Calculated properties

We ran rev-vdW-DF2 on WMoTe4 in P-6m2 (+1.5% biaxial strain in the (0001) plane) and found that its cell volume per atom is 26.0 Å³/atom.
We ran MACE-MPA-0 (machine-learned potential) on MgHg2O3 in Cmc21 and found that its enthalpy of formation is -1.13 eV atom⁻¹.
When ZnI2O6 in No. 4 ((001)-plane biaxial strain: +0.75%) is calculated with r2SCAN meta-GGA, the longest O–X distance (X = first-shell neighbor) is 2.077 Å and the relative change in the (001) interplanar spacing is -0.547 %.
We ran DFT (PBEsol) on NdRh3C in No. 221 and found that its mass per unit volume is 10.85 g/cc, its average nearest-neighbor distance is 2.243 Å, its unit cell dimension a is 4.144 Å and its mean distance d_avg of the 12 nearest atoms from the Nd site is 2.930 Å.